| crystal | symmetry | system | functional | work function Φ [eV] | observed |
|---|---|---|---|---|---|
| CsHg3Bi | Cmcm | (010) surface | r2SCAN+rVV10 | 2.65 | - |
| ZrHf₂C₂ | R3̄m | (011̄5) surface | r²SCAN | 3.70 | - |
| Ni₄Ca₃Si₄ | Immm | (107) surface, spin-restricted | PBEsol | 3.79 | - |
| Ag₃Te₂S | Cmcm | (132) surface | r2SCAN+rVV10 | 5.46 | - |
| Al₂Pt₇Y | I4/mmm | (112) surface | r2SCAN+rVV10 | 4.69 | - |
| Sm₂Li₂Si₃ | Cmcm | (021) surface | r²SCAN | 3.08 | - |
| Y4IrTe | Pnma | (001) surface | r²SCAN | 3.14 | - |
| RhLa₂ | Pnma | (011) surface | r²SCAN | 2.54 | - |
| Ca3AgSn3 | C2/m | (10-1) surface | r²SCAN | 3.28 | - |
| fcc Ca | Fm3̄m | (311) surface | r²SCAN | 2.80 | Ca (Fm-3m): work function 2.8 eV (polycrystal, averaged literature data) |
| Ga₆La₂Sr | P6/mmm | (101̄3) surface | r²SCAN | 3.63 | - |
| Zn₆RhMn | P4/mmm | (113) surface | r²SCAN | 4.42 | - |
| InNbHf₂ | Cmcm | (001) surface | r²SCAN | 4.28 | - |
| BaCu3Se3 | Pm-3n | (110) surface | r²SCAN | 3.67 | - |
| Al₄RuPr | Pmma | (001) surface | r²SCAN | 3.44 | - |
| ZrTi2N2 | P-3m1 | (01-11) surface | r²SCAN | 2.89 | - |
| Sc2ZrN2 | Immm | (010) surface | r²SCAN | 2.50 | - |
| Os₂CeSi₂ | I4/mmm | (105) surface | PBEsol | 3.81 | - |
| VTa₂C₃ | P3̄m1 | (011̄2) surface | r²SCAN | 3.81 | - |
| Al₉Co₃Nd₂ | Cmcm | (110) surface, spin-restricted | r²SCAN | 4.23 | - |
| SrPd3Zn2 | P6/mmm | (11-21) surface | r²SCAN | 3.74 | - |
| Sn₂AgTh | I4/mmm | (105) surface | r²SCAN | 3.96 | - |
| Cr3Si | Pm-3n | (210) surface | r²SCAN | 4.48 | Cr3Si (phase not stated): work function 3.23 eV (1400 K, thermionic emission) |
| CeMg2Si2-type Pd₂BaAs₂ | - | (103) surface | r²SCAN | 3.47 | - |
| VZrO₄ | P2/c | (010) surface | r²SCAN | 5.54 | - |
| In₄IrLi₃ | I4/mmm | (100) surface | r2SCAN+rVV10 | 3.81 | - |
| AlSm₂S | Cmcm | (111) surface | r²SCAN | 3.16 | - |
| TiTa4Nb4 | I4/mmm | (301) surface | r²SCAN | 4.65 | - |
| Sc₆AsS₃ | P2₁/m | (100) surface | r²SCAN | 3.14 | - |
| Rh₃Ni₈ | C2/m | (312̄) surface | r²SCAN | 4.92 | - |
| ordered NiGe₀.₂₅Si₀.₇₅ | P2₁/m | (012) surface, spin-restricted | r²SCAN | 4.77 | - |
| Tc₄PrSi₂ | Cmmm | (010) surface | r²SCAN | 2.07 | - |